Simulation summary

With HSE06, we obtain for a native O interstitial (Oᵢ) in monoclinic zirconium oxide in P2₁/c, no. 14 (charge +1, spin 1/2, about C1 symmetry, nucleus: Zr with 7 O at 2.07 to 2.27 Å, 3.25 Å from the atom with the most spin) (remark: this charge is never the stable one) an e²qQ/h (⁹¹Zr) of -14.6 MHz, an EFG asymmetry parameter η of 0.58, a net spin within the atom's Voronoi cell of -0.003 electrons, a s-projected spin magnetization within the atom's PAW sphere of -0.001 electrons and a N_d↑ − N_d↓ in the atom's PAW sphere of -0.002 electrons.